First-principles data

Formula; Symmetry; System; Theory; Result
Zn2GeTe4; I-42m; -; r2SCAN+rVV10; "density 5.60 g/cm³; energy above competing phases 17 meV/atom; cohesive energy 2.80 eV/atom"
monoclinic PbSn3O8 (lead tin oxide); P2/m; -; r2SCAN+rVV10; "density 7.67 g/cm³; energy above competing phases 12 meV/atom; cohesive energy 4.73 eV/atom"
hexagonal intermetallic Sc5Al3; P6_3/mcm; -; GGA-PBEsol; "density 2.98 g/cm³; energy above competing phases 80 meV/atom; states at Fermi level 1.51 per eV per atom"
orthorhombic BaCdHfTe4 (barium cadmium hafnium telluride); Ama2; -; r2SCAN+rVV10; "density 5.95 g/cm³; energy above competing phases 101 meV/atom; cohesive energy 3.97 eV/atom"
tetragonal ScSbO4; I4_1/a; -; r2SCAN+rVV10; "density 5.44 g/cm³; energy above competing phases -80 meV/atom; cohesive energy 5.69 eV/atom"
Mg3Te2I2; R-3m; -; r2SCAN meta-GGA; "density 4.52 g/cm³; energy above competing phases 44 meV/atom; cohesive energy 2.82 eV/atom"
La2SiO5; P21/c; -; r2SCAN meta-GGA; "density 5.47 g/cm³; energy above competing phases -35 meV/atom; cohesive energy 6.93 eV/atom"
orthorhombic KSnCl3 (potassium tin chloride); Pnma; -; r2SCAN+rVV10; "density 2.95 g/cm³; energy above competing phases 30 meV/atom; cohesive energy 3.30 eV/atom"
thenardite-type Cd2SiO4; -; -; r2SCAN meta-GGA; "density 6.01 g/cm³; energy above competing phases -13 meV/atom; cohesive energy 4.65 eV/atom"
orthorhombic CuTh2N3 (copper thorium nitride); Immm; -; r2SCAN meta-GGA; "density 10.70 g/cm³; energy above competing phases 110 meV/atom; cohesive energy 6.35 eV/atom; states at Fermi level 0.17 per eV per atom"
inverse Heusler CoMn2Si; -; -; r2SCAN meta-GGA; "density 7.30 g/cm³; energy above competing phases 71 meV/atom; cohesive energy 4.28 eV/atom; states at Fermi level 0.46 per eV per atom"
Ag3As; Pmmn; -; r2SCAN meta-GGA; "density 9.30 g/cm³; energy above competing phases 86 meV/atom; cohesive energy 2.78 eV/atom; states at Fermi level 0.22 per eV per atom"
rhombohedral intermetallic Rb2Ba3Au18; R-3m; -; r2SCAN+rVV10; "density 12.69 g/cm³; energy above competing phases 36 meV/atom; cohesive energy 3.74 eV/atom; states at Fermi level 0.28 per eV per atom"
orthorhombic Ti2BeN (titanium beryllium nitride); Cmcm; -; GGA-PBEsol; "density 4.37 g/cm³; energy above competing phases 58 meV/atom; states at Fermi level 0.57 per eV per atom"
hexagonal NaY7C4 (sodium yttrium carbide); P-6m2; no spin; r2SCAN meta-GGA; "density 4.08 g/cm³; cohesive energy 5.36 eV/atom; states at Fermi level 0.392 per eV per atom"
tetragonal Co4LaKGe2As2; P4/mmm; -; r2SCAN meta-GGA; "density 6.22 g/cm³; energy above competing phases 98 meV/atom; cohesive energy 4.15 eV/atom; states at Fermi level 0.44 per eV per atom"